Computed values

Compound  Case  Theory  Isotropic ¹⁷O hyperfine coupling a [MHz]  Axial ¹⁷O hyperfine coupling b (A∥ = a + 2b) [MHz]  Quadrupole coupling eQVzz/h of ¹⁷O [MHz]  Field-gradient asymmetry η  Net spin on the atom (in its Voronoi cell) [electrons]  Net p spin on the atom (in its PAW sphere) [electrons]
α-quartz SiO2  substitutional Cr on the Si site, charge +1, spin 1/2, about C2 symmetry, nucleus: O with 2 Si at 1.60 to 1.62 Å, 3.98 Å from the atom with the most spin, mean of 2 alike  HSE  -0.61  0.29  -5.36  0.18  -0.001  -0.001